- intermetallic TiNi2Pd in No. 123: PBEsol K_0 211 GPa
- Ca7Bi3O2 in I4/mmm: MACE-MPA-0 (machine-learned potential) K_0 40 GPa